diamond-cubic Ge in Fd$\bar{3}$m, In substitutional neighboring a Ge vacancy, at the measured lattice, charge -3, atom: Ge with 3 Ge at 2.46 to 2.49 Å and 1 In at 2.83 Å, 2.2 Å from the defect by r²SCAN -> ground-state Bader charge of Ge -0.08 e, Δq$_{Bader}$(Ge) relative to the pristine bulk -0.08 e